Formula & Symmetry & System & Method & Remark & Result \\
\hline
AgCu$_{2}$AsS$_{4}$ (101) surface & I$\bar{4}$2m, no. 121 & - & r²SCAN+rVV10 & - & surface energy γ 0.53 J m-2 \\
Fe2CH4S3 & Cmcm & - & r²SCAN+rVV10 & - & formation energy from the elements -0.32 eV per atom \\
Si4C4HCl & P3m1 & - & DFT (r2SCAN) & - & modulus of elasticity in shear 57.8 GPa; Young's modulus 141 GPa \\
Al$_{2}$BaGe & P4mm & - & DFT (r2SCAN) & - & net magnetic moment μ 0.00 μ_B/atom \\
B$_{3}$Ba$_{2}$CaClO$_{9}$Sr$_{2}$ & C222$_{1}$ & - & a fit to the RPA's screening (on r²SCAN's bands) & - & inverse screening radius 1.37 Å⁻¹ \\
HgO$_{9}$W$_{3}$ & P6$_{3}$cm & - & hybrid DFT (HSE06) & - & mean atomic volume 14.1 Å³/atom \\
Co$_{3}$Ga$_{2}$ & P4/mmm & - & r²SCAN+rVV10 & - & formation energy from the elements -0.15 eV per atom \\
(110) vanadium(V) oxide arsenate surface & P1 & - & DFT (r2SCAN) & - & surface energy γ 0.27 J m-2 \\
CInMn$_{2}$ & R$\bar{3}$m & - & DFT (r2SCAN) & - & net magnetic moment μ 0.00 μ_B/atom \\
BeCrN2 & R3m & (10-17) surface, no spin & DFT (r2SCAN) & may be polar & surface energy γ 2.53 J m-2 \\
Cu$_{2}$GeO$_{6}$Zr & P$\bar{1}$ & - & DFT (r2SCAN) & - & crystal density 6.01 g/cm³; ΔE vs. competing phases 48 meV atom⁻¹; E$_{coh}$ per atom 5.38 eV per atom \\
Co$_{9}$Ni$_{3}$ScSn$_{9}$Zr$_{8}$ & P31m & double counting: fixed, bands: r2scan, kelvin: 600 & r²SCAN+DMFT at 600 K with a fixed double counting, paramagnetic & - & charge gap of the paramagnetic DMFT solution 0.0 eV \\
SrCa3Mn4O12 & Pmc21 & - & DFT (r2SCAN) & - & crystal density 4.93 g/cm³; ΔE vs. competing phases 22 meV atom⁻¹; E$_{coh}$ per atom 5.36 eV per atom \\
(111) AlBiTa$_{6}$ surface & F4$_{1}$32 & - & DFT (r2SCAN) & - & WF 3.83 eV \\
Co$_{3}$Ge$_{4}$Zn$_{3}$ & Im$\bar{3}$m & - & DFT (r2SCAN) & the magnetic order is undecided & max. atomic moment 0.60 μ_B; magnetisation μ$_{0M}$ 0.00 T; magnitude of the spin polarisation P at the Fermi energy 3 %; energy by which FM order is favored over the best competing order -3.1 meV per magnetic atom \\
GdMoO$_{3}$ & Pnma & - & r²SCAN+U & - & formation energy from the elements -2.92 eV per atom \\
PbPtSe & P2$_{1}$3 & - & DFT (r2SCAN) & - & net magnetic moment μ 0.00 μ_B/atom \\
Cs2AgAu & Fm-3m & - & DFT (r2SCAN) & - & formation energy from the elements -0.13 eV per atom \\
Sr2OTe & Cmcm & - & DFT (r2SCAN) & - & net magnetic moment μ 0.00 μ_B/atom \\
Cs4KS5 & Cm & - & DFT (r2SCAN) & - & formation energy from the elements -1.07 eV per atom \\
MgNi$_{5}$Sc & P3m1 & - & DFT (r2SCAN) & - & crystal density 6.75 g/cm³; ΔE vs. competing phases 19 meV atom⁻¹; E$_{coh}$ per atom 4.45 eV per atom; DOS at E$_{F}$ 0.71 per eV per atom \\
Li3Mg6Sb3N2 & P-3m1 & - & hybrid DFT (HSE06) & - & computed VBM–CBM gap 0.00 eV \\
(102) Rb$_{3}$SbTe$_{4}$ surface & Pnma & - & r²SCAN+rVV10 & - & surface energy γ 0.30 J m-2 \\
La$_{4}$Mo$_{6}$O$_{19}$ & I23 & - & DFT (r2SCAN) & - & crystal density 6.44 g/cm³; ΔE vs. competing phases 8 meV atom⁻¹; E$_{coh}$ per atom 6.31 eV per atom; DOS at E$_{F}$ 0.09 per eV per atom \\